First-principles data

Al-substituted wurtzite ZnO (cation-site fraction 12.5%) with compensating cation vacancies (cation-site fraction 6.25%) (stress-free, one quasi-random Zn39Al6O48 cell) was studied in r2SCAN+rVV10, where its mean internal coordinate u equals 0.3825.